| Compound | Space group | System | Method | Remark | Result | experimental value |
|---|---|---|---|---|---|---|
| TaRuC2 | #187 | 3 GPa | PBE | - | calculated band gap 0.00 eV | - |
| ZrTiSiGe | #47 | - | PET-OMat-S (machine-learned potential) | - | volume 17.2 Å³/atom | - |
| W4MoN5 | #187 | (0001) biaxial strain, ε = +2% | PBE | - | volume 10.6 Å³/atom | - |
| Fe2Co3Ni3 | #115 | - | PET-OMat-S (machine-learned potential) | without LO-TO splitting | highest zone-center phonon 275 cm-1 | - |
| W3ZrSi5 | Cm | - | LDA | - | density of states within about 0.2 eV of the Fermi level 0.398 states/eV per atom | - |
| SrAl2TiO6 | #123 | - | TPSS | - | hole mass (harmonic mean over directions) 0.653 m_e | - |
| Cu3Se2 | P4mm | - | rSCAN | doubtful: it includes the strain energy of another functional's geometry | formation energy -0.13 eV/atom | Cu3Se2 (P-421m): formation enthalpy -0.20065 eV/atom (298 K) |
| Ti8Si5Ge3 | P2/m | - | PBEsol | - | formation energy -0.58 eV/atom | - |
| WMoSe2Te2 | #187 | - | r2SCAN+D3(BJ) | - | volume 22.8 Å³/atom | - |
| GeSi2C2Sn | #44 | (010) biaxial strain, ε = +0.75% | PBEsol | - | density of states within about 0.2 eV of the Fermi level 0.252 states/eV per atom; energy relative to the unstrained cell 1.279 meV/atom; mean in-plane stress, positive in tension 1.930 GPa | - |
| MgCdIn4Te8 | #216 | - | PET-OMAD-S (machine-learned potential) | - | longitudinal speed of sound in a polycrystal 3.135 km/s; transverse speed of sound in a polycrystal 1.410 km/s; elastic Debye temperature 148.4 K | - |
| WMoAl10 | #149 | - | MACE-MPA-0 (machine-learned potential) | - | shear modulus (Hill average) 79.32 GPa; Young's modulus (Hill average) 201.6 GPa; elastic constant C11 243.1 GPa; elastic constant C12 90.66 GPa; elastic constant C13 90.87 GPa; elastic constant C33 290.7 GPa | - |
| rock-salt magnesium sulfide | #225 | under biaxial strain of +2.25% in the (111) plane, other dimensions fixed | RPBE | - | electron effective mass 0.35 m_e | - |
| Co3Ni3Cd2N2 | #47 | - | LDA | - | magnetic moment 0.19 μB/atom | - |
| WC-type MoN | P-6m2 | - | optB88-vdW | - | formation energy -0.56 eV/atom | MoN (phase not stated): formation enthalpy -70 kJ/mol |
| ZnPb2WO5 | #156 | - | LDA | - | density of states within about 0.2 eV of the Fermi level 0.467 states/eV per atom | - |
| Mg2Ge2N3Cl3 | #146 | (10-10) biaxial strain, ε = +1.2% | SevenNet-0 (machine-learned potential) | - | volume 15.8 Å³/atom | - |
| TaWS2Se2 | P3m1 | -1.5% biaxial strain in the (0001) plane | WC | - | density of states within about 0.2 eV of the Fermi level 0.441 states/eV per atom | - |
| Ga3PAsSb | #156 | - | PET-OMAD-S (machine-learned potential) | - | bulk modulus 61 GPa | - |
| Sn2ScIn | #225 | - | PBE | - | density of states within about 0.2 eV of the Fermi level 1.083 states/eV per atom | - |
| GaAlO3 | R3c | -1.5% biaxial strain in the (0001) plane | PBEsol | - | lattice constant a 4.817 Å; lattice constant c 13.33 Å; density 5.383 g/cm³; mean distance to the nearest neighbour 1.869 Å; shortest distance from O to its first shell of neighbours 1.861 Å; longest distance from O to its first shell of neighbours 2.080 Å | - |
| Li6MnB4O10 | #2 | - | PBE+U | - | calculated gap between filled and empty bands at the mesh's k-points, which can be wider than the band gap (0 if under 0.1 eV) 3.57 eV | - |
| MnFeNi2 | Pmmm | -1.5% biaxial strain in the (010) plane | PBEsol | - | density of states within about 0.4 eV of the Fermi level 0.986 states/eV per atom; largest spin moment on one atom 2.754 μB; energy relative to the unstrained cell 4.140 meV/atom; mean in-plane stress, positive in tension -3.996 GPa | - |
| WTaSb2 | P-6m2 | - | MACE-MPA-0 (machine-learned potential) | - | elastic constant C44 128.5 GPa; Poisson's ratio (Hill average) 0.349; longitudinal speed of sound in a polycrystal 4.331 km/s; transverse speed of sound in a polycrystal 2.084 km/s; elastic Debye temperature 255.6 K | - |